DFT results

SevenNet-0 (machine-learned potential) predicts that MgZn3Se4 [P3m1] has a lowest optical phonon at the zone centre (negative if imaginary) of 40.40 cm⁻¹. PET-OMat-S (machine-learned potential) gives marcasite-type ruthenium diantimonide a lowest optical phonon at the zone centre (negative if imaginary) of 86.59 cm⁻¹. PET-MAD-S 1.6 (machine-learned potential) predicts that CaPbF4 [R-3m] has a lowest optical phonon at the zone centre (negative if imaginary) of 85.58 cm⁻¹. PET-OMat-S (machine-learned potential) predicts that CeB6 [Pm-3m] has a lowest optical phonon at the zone centre (negative if imaginary) of 142.6 cm⁻¹.